Simulation summary

| Formula | Symmetry | Functional | Absorption of a small sphere in water (400 to 700 nm) [μm²/μm³] | Absorption of a small sphere in water (700 to 1350 nm) [μm²/μm³] |
|---|---|---|---|---|
| rhombohedral Zn₂Mg₇Sr₃ | R3̄m | DFT (r2SCAN) | 25 | 3.4 |
| LaCuAl3 | I4mm | DFT (r2SCAN) | 13 | 4.5 |
| rhombohedral Rh₄SiP | R3̄m | DFT (r2SCAN) | 25 | 5.2 |
| cubic Ti₂CuSe₄ | Fd3̄m | DFT (r2SCAN) | 16 | 6.2 |
| tetragonal Cu₂Y₂Ca | P4/mbm | DFT (r2SCAN) | 36 | 5.6 |
| Mn3Al | I4/mmm | DFT (r2SCAN) | 14 | 5.9 |
| C15 Mn₂Tb | - | DFT (r2SCAN) | 19 | 5.0 |
| Ca3Au2Sn4 | C2/m | DFT (r2SCAN) | 15 | 5.0 |
| hexagonal SnScH | P6̄m2 | DFT (r2SCAN) | 12 | 7.1 |
| BaAg6Sn2 | P4/mmm | DFT (r2SCAN) | 20 | 7.0 |
| tetragonal Cu₂Mg₄Y | P4₂/mnm | DFT (r2SCAN) | 20 | 3.5 |
| TiNb4Mo3 | Pmmm | DFT (r2SCAN) | 12 | 3.8 |